DFT results

ordered Cd0.75Zn0.25Te0.5Se0.5 (Amm2) by GLLB-SC → electron effective mass m* 0.09 m_e
trigonal tellurium (P3221), substitutional Sb dopant (Sb_Te), 5.56% Sb by PBE+D3(BJ) → lattice parameter a 4.417 Å, length of lattice vector c 5.627 Å, change in average atomic volume 0.057 %
KCuS2 (100) (Cmcm), 8.1 Å film by PBEsol → calculated min. direct gap 0.410 eV
WMo2S6 (Cm), sheet, 1 layer by PBE+D3(BJ) → energy of cleavage 0.54 J/m^2
Sb2SSeI2 (Pmn21), neutral Li interstitial, 24-atom cell, from the pure elements by PBEsol+D3 (remark: doubtful: it includes the strain energy of another functional's geometry) → energy of formation -0.87 eV
ordered MoS1.25Se0.25Te0.5 (P3m1), neutral S vacancy (V_S) (site 4 of 5), 36-atom cell, from the pure elements by PBE+D3(BJ) → energy of formation 3.37 eV
elpasolite dipotassium sodium hexafluoroaluminate (110), 5.7 Å film by r²SCAN → mean NN distance 2.001 Å, geometric slab thickness excluding atomic radii 4.950 Å, minimum interatomic distance 1.753 Å
ordered Mg0.75Zn0.25S (R-3m) by PBEsol → volume 17.0 Å³ per atom
dizirconium silicide (101) (I4/mcm), 6.2 Å film by vdW-DF-cx (remark: doubtful: it includes the strain energy of another functional's geometry) → E_surf 2.39 J/m^2
AgInSn (11-20) (P3m1), 3.5 Å film by PBEsol → average DOS within approximately ±0.2 eV of the Fermi level 0.820 states/eV per atom
ZrO2 (P42/nmc), (100) surface, 21.7 Å film by HSE06@PBE → calculated min. direct gap 5.544 eV; vs expt.: ZrO2 (tetragonal, P42/nmc): smallest direct gap = 5.87 eV (film, nanostructure, 5 nm layers in Al2O3 nanolaminate, Al2O3 absorption subtracted, optical transmission and reflection)
Lu2Si4TaNbO16 (P-4m2) by HSE06@PBE → calculated Eg 4.95 eV
hcp manganese metal (0001), 12.0 Å film by LDA (remark: doubtful) → vacuum work function 5.01 eV; vs expt.: Mn (I-43m): work function = 4.08 eV (photoelectric)
MgZn2O3 (R3), neutral Mg vacancy (site 2 of 2), 24-atom cell by r²SCAN → average outward displacement of the defect's nearest neighbors 0.241 Å, max. displacement of host atoms 0.287 Å
ordered Sc0.875Al0.125N (C2/m), neutral N vacancy (V_N) (site 2 of 4), 32-atom cell, from the pure elements by SevenNet-l3i5 (machine-learned potential) → energy of formation 3.22 eV
ordered Na0.5Li0.5C (100) (Imm2), 8.1 Å film by PBE → ionization potential (IP) 4.62 eV
SnGeO4 (Pmn21), (100) surface, 9.2 Å film by PBEsol → calculated Eg 0.49 eV
fluorite-type cobalt disilicide (Fm-3m) by PBE → average DOS within approximately ±0.2 eV of the Fermi level 0.350 states/eV per atom, average vF 7.363 10⁵ m/s
CoNiSi4 (R-3m), Ge-for-Si substitution (Ge_Si) (10-fold site), 1 in 16 by PBEsol → substitutional energy 0.75 eV
Fe2Co3Ga (110) (P4/mmm), 8.0 Å film by PBEsol (remark: doubtful) → spin polarisation near the Fermi level -34.74 %
In2Ga2As3Sb (R3m), Fe substituting for Ga (site 2 of 2), 1 in 8 by PBE (remark: doubtful: the moment doesn't fit the electron count, so bands are partly filled on this k-mesh) → cell spin magnetic moment 3.766 Bohr magnetons, maximum site-projected spin moment 3.158 Bohr magnetons
LaYGeI2 (R3m), sheet, 1 layer by LDA (remark: doubtful) → ionization potential (IP) 4.98 eV
Ta2NbGe6 (C222), Ti-for-Ta substitution (Ti_Ta), 1 in 8 by PBEsol (remark: doubtful: it includes the strain energy of another functional's geometry) → substitutional energy -0.78 eV
BaZnAsF (P4/nmm), neutral As vacancy (V_As), 32-atom cell, from the pure elements by WC (remark: doubtful: it includes the strain energy of another functional's geometry) → energy of formation 3.03 eV